DFT results

amorphous HfO2 with 6.7 OH per nm², reaction [C4H9S]* + MoO2Cl2 → Cl* + [C4H9S]MoO2Cl at a full inhibitor layer of butanethiol (bound by BuSH + OH* → C4H9S* + H2O; 3.3 per nm²), 1.19 nm² cell, gas at 10 Pa by transition-state theory on HSE06-D3(BJ)//r2SCAN+rVV10 (remark: not checked against measurements; from a constrained structure, not a true saddle; one patch of a glass that a learned potential made; the constraint may raise the top; the products lie above the transition state; with estimated vibrations) -> k_B T² d ln k/dT for the reaction from the adsorbed state at 400 °C 0.68 eV, log10(k/s⁻¹) from the adsorbed state at 400 °C 8.1, log10 of the reaction probability per surface collision at 400 °C -0.2
clean W(110) surface, reaction Hf(NEtMe)4 → C12H31HfN4* + H* (by C-H scission; Hf(NEtMe)4 = tetrakis(ethylmethylamido)hafnium) at a full inhibitor layer of trimethoxy(propyl)silane (bound by Si(nPr)(OMe)3 → SiC5H13O2* + CH2O* + ½ H2; 2.0 per nm²), at a gas pressure of 10 Pa, in a 1.48 nm² simulation cell by transition-state theory on optB88-vdW//r2SCAN+rVV10 (remark: not checked against measurements; an unconfirmed saddle; the inhibitors move aside, over an unknown barrier; with estimated vibrations) -> k_B T² d ln k/dT for the reaction from the adsorbed state at 250 °C 1.32 eV, log10(k/s⁻¹) from the adsorbed state at 250 °C -3.3, log10 of the reaction probability per surface collision at 250 °C -12.7
α-cristobalite SiO2(101) with 4.9 Q³ silanols per nm², reaction O-H* + HfCl4 → O-HfCl3* + HCl, at a gas pressure of 10 Pa, in a 1.63 nm² simulation cell by transition-state theory on ωB97M-V//r2SCAN+rVV10 (remark: r2SCAN+rVV10 missed its lab check on sticking probabilities; a higher saddle may lie on the way) -> k_B T² d ln k/dT for the reaction from the adsorbed state at 250 °C 0.42 eV, log10(k/s⁻¹) from the adsorbed state at 250 °C 8.8, log10 of the back-reaction rate constant in s⁻¹ at 250 °C 11.7, log10 of the reaction probability per surface collision at 250 °C 0.0
Cu2O(100) with 5.6 bridging OH per nm² (a model of copper's native oxide), reaction O-H* + HfCpCl3 → O-Hf(C5H5)Cl2* + HCl (HfCpCl3 = trichloro(cyclopentadienyl)hafnium), 1.43 nm² cell, gas at 10 Pa by transition-state theory on optB88-vdW//r2SCAN+rVV10 (remark: r2SCAN+rVV10 missed its lab check on sticking probabilities; includes a rearrangement of the surface) -> k_B T² d ln k/dT for the reaction from the adsorbed state at 250 °C 0.53 eV, log10(k/s⁻¹) from the adsorbed state at 250 °C 7.4
clean Ru(0001) surface, reaction Ru(EtCp)(NC4H4) → Ru(EtCp)* + NC4H4* (Ru(EtCp)(NC4H4) = (ethylcyclopentadienyl)(pyrrolyl)ruthenium) at a full inhibitor layer of bis(dimethylamino)dimethylsilane (bound by SiMe2(NMe2)2 → SiC6H17N2* + ½ H2; 1.9 per nm²), less one molecule per cell,, at a gas pressure of 10 Pa, in a 1.57 nm² simulation cell by transition-state theory on r2SCAN+rVV10 (remark: not checked against measurements; an unconfirmed saddle; with estimated vibrations) -> k_B T² d ln k/dT for the reaction from the adsorbed state at 250 °C 1.38 eV, log₁₀ of the Arrhenius prefactor for the surface reaction starting from the adsorbed state, in s⁻¹, at 250 °C 13.1, log10(k/s⁻¹) from the adsorbed state at 250 °C -0.2, log10 of the back-reaction rate constant in s⁻¹ at 250 °C -10.2, log10 of the reaction probability per surface collision at 250 °C -3.0
amorphous Al2O3 surface with an OH density of 7.2 nm⁻², reaction O-H* + MoO2Cl2 → O-MoO2Cl* + HCl at a full inhibitor layer of pivalic acid (bound by tBuCOOH + OH* → C5H9O2* + H2O; 3.6 per nm²), less one molecule per cell,, at a gas pressure of 10 Pa, in a 1.11 nm² simulation cell by transition-state theory on HSE06-D3(BJ)//r2SCAN+rVV10 (remark: not checked against measurements; from a constrained structure, not a true saddle; one patch of a glass that a learned potential made; the slab has a lower form; the true top may be higher; with estimated vibrations) -> k_B T² d ln k/dT for the reaction from the adsorbed state at 400 °C 1.05 eV, log10(k/s⁻¹) from the adsorbed state at 400 °C 5.4, log10 of the reaction probability per surface collision at 400 °C -3.8
amorphous Si3N4 with 4.3 NH2 and 4.3 NH per nm², carrying the product of N-H* + Ru(C6H6)(chd) → N-Ru(C6H6)(chd·H)*, reaction Ru(C6H6)(chd·H)* + H2 → Ru(chd·H)(H2)* + C6H6 (with the co-reactant's H-H bond parted), 1.16 nm² cell, gas at 10 Pa by transition-state theory on optB88-vdW//r2SCAN+rVV10 (remark: not checked against measurements; a lower path may exist; its edge-sharing tetrahedra may be unusually reactive; one patch of a glass that a learned potential made; the precursor's own reaction is doubtful; the slab has a lower form) -> k_B T² d ln k/dT for the reaction from the adsorbed state at 250 °C 0.50 eV, log10(k/s⁻¹) from the adsorbed state at 250 °C 6.5, log10 of the back-reaction rate constant in s⁻¹ at 250 °C 6.0, log10 of the reaction probability per surface collision at 250 °C -5.8
clean TiN(100) surface, reaction C5H7O2* + H2 → Hacac + H* at a full inhibitor layer of acetylacetone (enol) (bound by Hacac → C5H7O2* + ½ H2; 3.4 per nm²), at a gas pressure of 10 Pa, in a 1.78 nm² simulation cell by transition-state theory on rev-vdW-DF2//r2SCAN+rVV10 (remark: r2SCAN+rVV10 missed its lab check on layers' densities and losses) -> k_B T² d ln k/dT for the reaction from the adsorbed state at 250 °C 1.35 eV, log10(k/s⁻¹) from the adsorbed state at 250 °C -1.2, log10 of the back-reaction rate constant in s⁻¹ at 250 °C 12.7, log10 of the reaction probability per surface collision at 250 °C -15.4